Simulation summary

amorphous form of AlOF, reaction Al* + 3 F* + CH3OH(g) → Al vacancy + AlF2(OCH3)(g) + HF(g) at a top Al atom (originally bonded to 4 F and 2 O), rebuilt surface structure, A_cell = 1.39 nm² by ωB97M-V//r²SCAN+rVV10 (remark: r2SCAN+rVV10 missed its lab check on which materials etch; one site of one small amorphous model) -> overall reaction energy per atom removed 5.86 eV
gas-phase dissociative ionization e⁻ + InMe(dmae) → InMe + dmae⁺ (rearranged) + 2 e⁻, dmae: 2-dimethylaminoethoxo by ωB97M-V//ωB97X-D3(BJ) (remark: not checked against measurements) -> thermochemical threshold energy at 0 K 7.22 eV